Simulation summary

PBEsol gives rhombohedral AgZnIn2 (space group R-3m) (-1.2% (0001) biaxial strain) a DOS near EF (about ±0.2 eV) of 0.316 states/eV per atom, a mean carrier speed at the Fermi energy of 9.493 10⁵ m/s, an energy difference ΔE with respect to the unstrained lattice of 1.473 meV/atom and an average in-plane stress (tensile positive) of -1.154 GPa.
DD-RSH-CAM gives Mg2PbF6 (space group P-31m) a calculated minimum vertical band gap of 9.534 eV.
r2SCAN+D3(BJ) predicts that orthorhombic BrI (space group Cmcm) ((001) in-plane biaxial strain of -3%, no out-of-plane cell relaxation) (remark: doubtful) has a hole effective mass (harmonic mean over directions) of 0.505 m_e.
PET-OMat-S (machine-learned potential) predicts that WCu7 (space group Fm-3m) (on the lattice of WRh7) has a polycrystalline shear modulus in the Voigt-Reuss-Hill approximation of 26.79 GPa, a Young's modulus (Voigt–Reuss–Hill average) of 72.73 GPa, an elastic stiffness constant C11 of 106.4 GPa, an elastic stiffness constant C12 of 74.52 GPa, an elastic stiffness constant C44 of 37.94 GPa and a VRH Poisson's ratio of 0.358.